crystal & space group & system & functional & remark & result & lab value \\
\hline
LaYNb2O8 & P2 & under biaxial strain of -0.75% in the (100) plane & r²SCAN & - & hole eff. mass (directional harmonic avg.) 1.923 m₀; ΔE vs. the undeformed cell 1.339 meV per atom; average in-plane stress (tensile positive) -1.930 GPa & - \\
HfZr2GeO8 & Amm2 & - & GGA-PBEsol & doubtful & hole eff. mass (directional harmonic avg.) 1.570 m₀ & - \\
zinc-blende gallium mononitride & F-43m & under biaxial strain of +3% in the (110) plane & DFT-LDA & - & hole eff. mass (directional harmonic avg.) 0.323 m₀; ΔE vs. the undeformed cell 26.08 meV per atom; average in-plane stress (tensile positive) 12.14 GPa & unstrained GaN (P63mc): hole mass 0.6 m_e (density-of-states) \\
hafnium titanate & Pmn2_1 & 20 GPa & r²SCAN & - & hole eff. mass (directional harmonic avg.) 3.384 m₀ & - \\